Computed values

CsCuCl2F [I4/mmm, no. 139] was studied in r²SCAN+U+rVV10, where its formation energy equals -1.69 eV per atom. C7H6CuMo2N4O7 [P-1] was studied in r²SCAN+rVV10, where its calculated E_gap equals 1.80 eV. Within r2SCAN, Ta3Sb2S6 [P63/mcm, no. 193] is found to have a wavelength of the dip in reflectivity of 480 nm and a reflectance R(λ_dip) of 33 %. UMo5O16 [P2] was studied in r²SCAN+U, where its elastic constant C46 equals 0.4 GPa. Within r2SCAN, InAlWO6 [P-31c, no. 163] is found to have a m_h* (ab plane) of 4.5 m0 and a m*_h,∥c of 1.3 m0. Within r²SCAN+rVV10, C10H7FN2O2 [P21] is found to have an energy offset between the first and second valence bands of 0.00 eV. Within r²SCAN+rVV10, C14H13NO4 [Pc, no. 7] is found to have a mean Bader charge on carbon atoms of 0.37 e, a mean Bader charge on hydrogen atoms of 0.07 e, a mean Bader charge on oxygen atoms of -1.19 e and a mean Bader charge on nitrogen atoms of -1.28 e. Within r²SCAN+rVV10, Rb2KAs2Cl9 [P321, no. 150] is found to have a density of states effective mass for electrons of 1.6 m0, an electron effective density of states (Nc) at 300 K of 5.1e+19 per cm³, a splitting between the lowest and second-lowest conduction bands of 0.19 eV, a hole effective mass m_p* of 1.1 m0, a hole DOS effective mass of 1.7 m0 and a valence-band effective DOS at 300 K of 5.3e+19 per cm³. Within r²SCAN+U, RbPbMoF6 [Imma, no. 74] is found to have a nearest-neighbour bond length d(Mo–F) of 2.05 Å, a nearest-neighbour bond length d(Pb–F) of 2.40 Å and a nearest-neighbour bond length d(Rb–F) of 3.04 Å. Within r2SCAN, LiAl2PN4 [I-42m, no. 121] is found to have an average volume per atom of 9.8 Å3/atom. Within r2SCAN, Mn3GeN [I4/mcm, no. 140] is found to have an interband ε_2 at 3 eV of 14 and an interband ε_2 at 5 eV of 7.5. Within r²SCAN+rVV10, Y3NTe3 [Pnma] is found to have an energy above the ground-state hull of 39 meV per atom, an E_coh of 5.37 eV per atom, a density of 5.75 g/cm³ and a formation enthalpy with spin-orbit coupling of -1.744 eV per atom. Within r2SCAN, Zr6Co7Al16 [Fm-3m, no. 225] is found to have a formation energy of -0.57 eV per atom. Within r2SCAN, Ru6CuP4 [P-6m2] is found to have a bare intraband plasma frequency ħω_p of 2.79 eV, a smallest principal value of unscreened ħω_p of 2.23 eV, a lowest plasmon energy of 22.82 eV, a solar absorptance of an opaque sample of 44 %, a daylight transmittance of a 10 nm film of 21 % and a bandwidth of hyperbolic dispersion of 0.00 eV. BaIn2(P2O7)2 [C2/c, no. 15] was studied in r2SCAN, where its 5p orbital population per Ba atom (occupied states) equals 6.0, its mean energy of the filled barium 5p states measured from the valence band edge equals -10.44 eV, its 5s orbital population per In atom (occupied states) equals 0.5, its mean energy of the filled indium 5s states measured from the valence band edge equals -6.32 eV, its 5p orbital population per In atom (occupied states) equals 0.7 and its mean energy of the filled indium 5p states measured from the valence band edge equals -4.66 eV. Ti4NiRu [P4/mmm, no. 123] was studied in r2SCAN, where its ratio of absorption cross-section to particle volume for a small sphere suspended in water at wavelengths of 400 to 700 nm equals 11 μm²/μm³ and its ratio of absorption cross-section to particle volume for a small sphere suspended in water at wavelengths of 700 to 1350 nm equals 4.5 μm²/μm³.